Computed values

[HSE06] interstitial O at the interface between SiO2 and Si0.5Ge0.5(001) strained to the Si lattice, d = 0.8 Å from interface 2 into Si0.5Ge0.5, q = 0: 2 Si neighbours, q = -2: 2 Si neighbours (remark: one site in one model; one charge is only metastable; its rebonding leaves an atom further out short of a bond; its depth differs with its charge; this method missed its lab check): vertical level above valence band of Si0.5Ge0.5 (charge -1 to -2) = 0.93 eV, relaxation energy after the vertical transition (charge -1 to -2) = 0.09 eV, mass-weighted displacement ΔQ between the charge states (-1/-2) = 2.0 amu^½ Å